Calculated properties

[HSE06-D3(BJ)//r²SCAN+rVV10] amorphous HfO2 with 6.7 OH per nm², reaction O-H* + Hf(NO3)4 → O-Hf(NO3)3* + HNO3 at a full inhibitor layer of (dimethylamino)trimethylsilane (bound by SiMe3(NMe2) + H* → SiC3H9* + C2H7N; 2.5 per nm²), less one molecule per cell,, 1.19 nm² cell (remark: not checked against measurements; from a constrained structure, not a true saddle; one patch of a glass that a learned potential made; the true top may be higher): transition-state energy (relative to the separated reactants) = -0.65 eV, activation barrier (from the adsorbed state) = 1.37 eV, shift of the transition-state energy by the inhibitor (inhibited less uninhibited surface, each at its best site) = 0.84 eV